Computed values

A Si–vacancy defect pair (SiZn–VZn) in wurtzite ZnO (charge +2, spin 1, about Cs symmetry, nucleus: Zn with 4 O at 1.94 to 2.00 Å, 2.0 Å from the atom with the most spin, mean of 2 alike, the lower in isotropic coupling's size of 2 such) was studied in r²SCAN on HSE06 geometries (remark: the isotropic part lacks core polarization), where its ⁶⁷Zn Fermi contact parameter a equals -10.4 MHz and its ⁶⁷Zn dipolar hyperfine coupling T (A∥ = a_iso + 2T) equals -1.18 MHz.